First-principles data

Task: estimate the r²SCAN+rVV10 result for a neutral In vacancy defect in a sheet of InGa3Se4 (32-atom supercell) (remark: doubtful).
Answer: valence band maximum below the vacuum level 6.02 eV

Q: What does r²SCAN give for the (100) surface of La2Pd2In in P4/mbm (11.7 Å film)?
A: The specific surface energy is 1.21 J m⁻².

Q: What does GGA-PBEsol give for Zr substituting for Dy in DyRh2Si2 in I4/mmm (1 in 5)?
A: The ΔE_sub is 0.59 eV.

Task: estimate the PBEsol+D3(BJ) result for the (100) face of Rb2GeClBr3 in Immm, No. 71 (10.3-Å-thick slab) (remark: doubtful: it includes the strain energy of another functional's geometry).
Answer: specific surface energy 0.30 J m⁻²

Task: estimate the GGA-PBEsol result for the (001) face of Cu2ZrSSeTe in C2/m, No. 12 (7.0-Å-thick slab).
Answer: valence band maximum below the vacuum level 4.15 eV

Q: What does GGA-PBEsol give for the (010) face of InGaNAs in Cm, No. 8 (9.2-Å-thick slab)?
A: The valence band maximum below the vacuum level is 4.51 eV.

Q: What does HSE06 give for the (110) face of FeF2 in C2/m, No. 12 (12.0-Å-thick slab) (remark: not the ground state; doubtful: it includes the strain energy of another functional's geometry)?
A: The specific surface energy is 0.62 J m⁻².

Q: What does r²SCAN give for Ca2MgCu2 in P-3m1, No. 164?
A: The lattice parameter along the a axis is 4.361 Å and the lattice parameter c is 8.027 Å.

Q: What does HSE06 give for the (110) surface of TaCo2Al in Fm-3m (6.2 Å film) (remark: doubtful)?
A: The WF is 4.61 eV.

Q: What does SevenNet-l3i5 (machine-learned potential) give for a neutral Ba vacancy defect in Ba2Ag2AsSb in P-6m2, No. 187 (supercell size: 24 atoms, reference: pure elements)?
A: The E_form is 3.25 eV.

Q: What does r²SCAN give for the (110) surface of Ta3Ru in Fm-3m (9.0 Å film)?
A: The WF is 4.61 eV.

Task: estimate the GGA-PBEsol result for the (110) face of HfFeIrGa in F-43m, No. 216 (4.3-Å-thick slab).
Answer: specific surface energy 2.05 J m⁻²

Q: What does vdW-DF give for Sr2Sn2Bi in Cmmm, No. 65?
A: The average DOS within approximately ±0.2 eV of the Fermi level is 0.324 states/eV per atom.

Task: estimate the MS-B86bl result for Sc2PdCu in P4/mmm, No. 123.
Answer: average DOS within approximately ±0.2 eV of the Fermi level 0.646 states/eV per atom and average vF 5.405 10⁵ m/s

Q: What does GW (G₀W₀@HSE06) give for a neutral As antisite on the P site (site 6 of 6) in Ga7P6As in Cm, No. 8 (28-atom supercell)?
A: The calculated largest energy gap near the Fermi level is 1.966 eV and the calculated E_LUMO − E_HOMO is 1.966 eV.

Q: What does r²SCAN+SOC give for a neutral N interstitial in YRuAl11 in P-1 (26-atom cell)?
A: The average DOS within approximately ±0.4 eV of the Fermi level is 0.352 states/eV per atom.